DFT results

Task: estimate the rev-vdW-DF2//r²SCAN+rVV10 result for the reaction [C4H9S]* + HfCl4 → Cl* + [C4H9S]HfCl3 at a full inhibitor layer of butanethiol (bound by BuSH + OH* → C4H9S* + H2O; 3.8 per nm²), less one molecule per cell, on HfO₂(-111) (monoclinic, hydroxylated, terminal OH 2.3/nm², bridging OH 2.3/nm²) (cell footprint 1.31 nm²) (remark: not checked against measurements).
Answer: reaction energy from the separated reactants to the separated products 0.53 eV